| Crystal | Space group | Case | Theory | Remark | Highest zone-center phonon [cm-1] |
|---|---|---|---|---|---|
| ordered KTa0.5Nb0.5O3 | P4/mmm, no. 123 | at 4 GPa | DFT (PBEsol) | without LO-TO splitting | 849 |
| ordered In0.5Ga0.5P0.5Sb0.5 | Pmm2, no. 25 | - | DFT (PBEsol) | without LO-TO splitting | 299 |